Calculated properties

| Formula | Space group | Functional | Atomic volume [A^3/atom] |
|---|---|---|---|
| As4 Ba3 Ni3 | P2/m, #10 | r2SCAN | 24.1 |
| Ti3WN6 | Ia-3 | r2SCAN | 10.6 |